Computed values

BaAuZn2Ge (I4mm), neutral zinc vacancy, 25-atom simulation cell, with respect to the elemental phases
functional: PET-OMat-S (machine-learned potential)
formation energy: 0.7 eV